According to DFT-r2SCAN, Ru in Fm-3m (under a constant hydrostatic pressure of 4 GPa, in tension along [100], other stresses relaxed, stress and strain counted from the hydrostatic state) (remark: past the first instability in r2SCAN) has a bond length d of the most stretched Ru–Ru pair at a tensile strain of 22.5% of 2.922 angstrom, a bond length d of the most stretched Ru–Ru pair at a tensile strain of 25% of 2.954 angstrom, a bond length d of the most stretched Ru–Ru pair at a tensile strain of 27.5% of 2.987 angstrom, a bond length d of the most stretched Ru–Ru pair at a tensile strain of 30% of 3.020 angstrom and a bond length d of the most stretched Ru–Ru pair at a tensile strain of 32.5% of 3.054 angstrom.

At the DFT-r2SCAN level, ruthenium silicide (RuSi) in Pm-3m, no. 221 (tensile loading in the [210] direction, uniaxial stress state) shows a bond length d of the most stretched Ru–Ru pair at a tensile strain of 0% of 2.913 angstrom, a bond length d of the most stretched Ru–Ru pair at a tensile strain of 1% of 2.927 angstrom, a bond length d of the most stretched Ru–Ru pair at a tensile strain of 2.5% of 2.950 angstrom and a bond length d of the most stretched Ru–Ru pair at a tensile strain of 5% of 2.992 angstrom.